Computed values

Crystal  Symmetry  System  Theory  Density of states N(E) averaged over approximately E_F ± 0.2 eV [states/eV per atom]
MgPt2Si2  C2/m  (010) surface, 13.7 Å film  r2SCAN+SOC  0.318